First-principles data

formula; symmetry; case; functional; remark; result
tetragonal FeSn2; P4/mmm; -; MACE-MPA-0 (machine-learned potential); -; "elastic stiffness constant C44 14.76 GPa; ν_H 0.285; longitudinal acoustic velocity (polycrystalline average) 3.306 km/s; polycrystalline transverse sound velocity 1.812 km/s; Debye temperature (elastic) 219.9 K"
Al6AsP2Sb3; Cm; +1.6% uniaxial strain along [001]; GGA-PBE; -; electron band mass 0.12 m_e
tetragonal MgScS2I; I-4m2; on the lattice of MgScSe2I; r²SCANh; -; calculated E_g (direct) 3.108 eV
orthorhombic NbTaSi; Ima2; -; r²SCAN; -; ΔE_f -0.62 eV/atom
PbRuO3; Pm-3m; at 10 GPa; GGA-PBEsol; -; net magnetization 0.20 μB/atom
double perovskite Ba2ZnWO6; -; +2.4% uniaxial strain along [110], other dimensions held; GGA-PBEsol; doubtful; electron band mass 1.43 m_e
orthorhombic Ti2NbVO8; Pmmm; -; GGA-PBEsol; -; ΔE_f -2.82 eV/atom
tetragonal MgPb4SSe4; I4mm; +2.4% biaxial strain in the (110) plane; GGA-PBE; -; electron band mass 0.34 m_e
Sr5Mn5O14; P-3m1; -; PBE+U; -; maximum site-projected spin moment 3.500 μ_B
orthorhombic Sn6C5Ge; Pmm2; -; GGA-PBEsol; -; density of states within about 0.4 eV of the Fermi energy 0.086 states/eV per atom
trigonal Cd2AsBr; P3m1; -; MACE-MPA-0 (machine-learned potential); -; V/N 33.2 A^3/atom
rhombohedral Li16TaNbP8O; R3; -; GGA-PBEsol; doubtful: the k-points may have missed a band edge, or a crossing of bands; harmonic average of the effective mass of holes over crystal directions 1.097 m_e
rhombohedral Y3InGaN5; R3m; -; SevenNet-l3i5 (machine-learned potential); -; lowest q = 0 optical phonon frequency ν_opt (minus sign if imaginary) 70.35 cm⁻¹
trigonal TiSi3O8; P3m1; -; GGA-PBE; doubtful; electron band mass 4.18 m_e
monoclinic LiTl2Bi3Se6; C2/m; -; PET-OMat-S (machine-learned potential); without LO-TO splitting; highest optical phonon frequency at Γ 163 cm⁻¹
TaMo3N4; P-3m1; -; PET-OMat-S (machine-learned potential); -; "shear modulus (VRH average) 204.8 GPa; Hill Young's modulus E_H 513.9 GPa; elastic stiffness constant C11 586.9 GPa; elastic stiffness constant C12 239.7 GPa; elastic stiffness constant C13 194.8 GPa; elastic stiffness constant C33 715.8 GPa"